Simulation summary

Q: What does PET-OMAD-S+D3(BJ) (machine-learned potential) give for a two-dimensional structure of Hf4TiS10 (C2/m, no. 12) (1 layer)?
A: The cleavage energy is 0.68 J/m^2.

Task: estimate the r2SCAN+rVV10 result for a sheet of Sb4SeSTe4 (Pm) (1 layer).
Answer: cleavage energy 0.28 J/m^2

Task: estimate the optB88-vdW result for a two-dimensional structure of niobia (P21/m, no. 11) (1 layer).
Answer: cleavage energy 0.64 J/m^2

Task: estimate the r2SCAN+D3(BJ) result for a two-dimensional structure of Sn2S3Se (C2/m, no. 12) (1 layer).
Answer: cleavage energy 0.28 J/m^2

Task: estimate the r2SCAN+rVV10 result for a two-dimensional structure of carbon (R-3m, no. 166) (2 layers).
Answer: cleavage energy 0.39 J/m^2

Q: What does PBE+D3(BJ) give for a two-dimensional structure of In2SeS (R3m, no. 160) (1 layer)?
A: The cleavage energy is 0.30 J/m^2.

Q: What does rVV10 give for a two-dimensional structure of tin(II) oxide (Pnma, no. 62) (3 layers)?
A: The cleavage energy is 0.40 J/m^2.

Task: estimate the r2SCAN+D3(BJ) result for a sheet of W2Mo2S5Se3 (Cm) (1 layer).
Answer: cleavage energy 0.44 J/m^2

Q: What does r2SCAN+D3(BJ) give for a two-dimensional structure of Sn2SSe3 (Cm, no. 8) (3 layers)?
A: The cleavage energy is 0.30 J/m^2.

Task: estimate the PBE+D3(BJ) result for a two-dimensional structure of Hf2SSe2Te (Cm, no. 8) (2 layers).
Answer: cleavage energy 0.43 J/m^2

Q: What does r2SCAN+D3(BJ) give for a two-dimensional structure of beryllium dichloride (P-3m1, no. 164) (2 layers)?
A: The cleavage energy is 0.24 J/m^2.

Task: estimate the rev-vdW-DF2 result for a two-dimensional structure of boron nitride (Fmm2, no. 42) (3 layers).
Answer: cleavage energy 0.37 J/m^2